Calculated properties

1. AlZnNi4Ti2 in P-3m1: r²SCAN average volume per atom 13.0 Å3/atom
2. GaZn3Au4Ca2 in P-4m2: r²SCAN formation enthalpy -0.54 eV per atom
3. BiScBa2O6 in P4/mmm, ordered P4/mmm structure with 67% unlike-atom pairs: r²SCAN0 (remark: doubtful: it includes the strain energy of another functional's geometry) energy difference ΔE with respect to the Fm-3m ordered configuration 35.20 meV per atom
4. Ag5ZrLu4 in P4/mmm, under +5.4% shear between [001] and [110]: r²SCAN mean density of states in a window of roughly ±0.2 eV centred on EF 0.752 states/eV per atom, strain energy per atom 8.056 meV per atom, shear component of the stress tensor 2.259 GPa
5. Be2SbN3 in Cmc2_1: GGA-PBEsol formation enthalpy -0.48 eV per atom
6. GaInS2 in R-3m: PET-MAD-S 1.6 (machine-learned potential) second-order elastic constant C44 21.13 GPa, Poisson's ratio (Voigt–Reuss–Hill average) 0.307, longitudinal wave velocity of the polycrystalline aggregate 4.226 km/s, polycrystalline transverse sound velocity 2.229 km/s, Debye temperature (elastic) 270.3 K
7. Ag3NO3Se in R3c, +1.5% [1-100] uniaxial strain: GGA-PBEsol strain energy per atom 0.241 meV per atom, uniaxial stress σ (positive in tension) 0.356 GPa
8. Be2Hg3Se4Te in R3m: HSE calculated band gap 0.00 eV
9. Fe2RuSr3S9 in P-3m1: GGA-PBEsol mean density of states in a window of roughly ±0.4 eV centred on EF 0.869 states/eV per atom, spin polarisation near the Fermi level -12.37 %, largest atomic spin magnetic moment 2.415 μ_B
10. NiCaSb2 in P4/nmm: PBEsol+DMFT largest long-lived d-shell local moment in the paramagnetic state 0.069 μ_B, largest equal-time local magnetic moment of any d shell 0.950 μ_B, quasiparticle mass enhancement 1.200
11. SnZn6Sc6Si2 in C2/m: GGA-PBEsol average volume per atom 17.3 Å3/atom
12. Al2In2PbSrTe8 in P422: GGA-PBEsol hole effective mass (harmonic mean over directions) 0.533 m_e, Hill shear modulus 15.59 GPa, Hill Young's modulus EH 39.33 GPa, second-order elastic constant C11 42.36 GPa, second-order elastic constant C12 19.92 GPa
13. SnLu2Se in R-3m: PET-OMat-S (machine-learned potential) (remark: without LO-TO splitting) highest Γ-point phonon frequency 164 cm-1
14. AlCo3Pt in Imm2, in the unit cell of PtCu3Al: GGA-PBEsol longitudinal wave velocity of the polycrystalline aggregate 4.956 km/s, polycrystalline transverse sound velocity 2.599 km/s, Debye temperature (elastic) 371.8 K
15. NiAs-type TiTe in P6_3/mmc: r²SCAN+D3(BJ)-ATM mean density of states in a window of roughly ±0.2 eV centred on EF 0.709 states/eV per atom, mean carrier speed at the Fermi energy 2.130 10⁵ m/s
16. ordered Ge0.5Si3.5C in R3m: SevenNet-0 (machine-learned potential) second-order elastic constant C44 47.40 GPa, Poisson's ratio (Voigt–Reuss–Hill average) 0.313, estimated Vickers hardness (empirical correlation) 6.616 GPa, longitudinal wave velocity of the polycrystalline aggregate 7.323 km/s, polycrystalline transverse sound velocity 3.819 km/s, Debye temperature (elastic) 502.7 K
17. Cu2Ba2AsSbF2 in P4mm, (001) in-plane biaxial strain of +2.4%: r²SCAN (remark: doubtful) strain energy per atom 5.727 meV per atom
18. CsHI2 in I4/mcm, -1.5% uniaxial strain along [100], other dimensions held: r²SCAN+SOC electron effective mass 0.68 m_e
19. PbInI3 in Cmcm: GGA-PBEsol average volume per atom 39.1 Å3/atom
20. PdSi2 in Fm-3m: PET-MAD-S 1.6 (machine-learned potential) (remark: without LO-TO splitting) highest Γ-point phonon frequency 254 cm-1
21. HgCdMg2SeTe3 in Pm: GGA-PBEsol electron effective mass 0.11 m_e
22. NpF3 in P6_3/mmc: HSE largest atomic spin magnetic moment 3.472 μ_B
23. AsSb in Fm-3m: vdW-DF3-opt1 (remark: doubtful: the k-mesh, or the interpolation on it, may be too coarse) mean density of states in a window of roughly ±0.2 eV centred on EF 0.301 states/eV per atom, mean carrier speed at the Fermi energy 7.279 10⁵ m/s
24. SbAl4BAs6 in P3m1: r²SCAN mass density 4.166 g/cm^3, mean nearest-neighbor separation 2.377 angstrom, unit-cell parameter a 3.887 angstrom, unit cell dimension c 21.01 angstrom, average Sb-site bond length (4 nearest neighbors) 2.863 angstrom